DFT results

At the HSE06-D3(BJ)//r2SCAN+rVV10 level, the etch step (*Si)3Si• + SF4(g) → (*Si)3SiF + SF3(g) (the dangling bond taking F from SF4) on Si(111), with one H on each top Si atom (1.15 nm² cell) (remark: this method missed its lab check on barriers; semilocal DFT tends to lower or remove radicals' barriers) shows a forward barrier from the adsorbed state of 0.58 eV, a transition state energy E$_{TS}$ referenced to the free reactants of 0.16 eV and a max(E$_{later}$ − E$_{earlier}$) over all pairs of states on the reaction pathway, desorption included of 0.58 eV.